* transition state of the gas-phase ligand exchange Mo(CH2CHCH2)Cp(CO)2 + TiCl4 → MoCpCl(CO)2 + Ti(CH2CHCH2)Cl3, step 2 of the 2-step singlet mechanism: ωB97X-D3(BJ) distance between the Ti and C atoms that become bonded in the reaction 2.07 Å, Mayer bond order of the Ti–C bond formed in the reaction 1.17
* gaseous TiPh(OMe)3⁺, doublet, cation of: trimethoxo(phenyl)titanium: ωB97X-D3(BJ) distance from central Ti to ligand C 2.290 Å, distance from central Ti to ligand O 1.745 Å, θ_min(C–Ti–O) 105 °, max. bond angle C-Ti-O 106 °, bond angle ∠(O–Ti–O) 113 °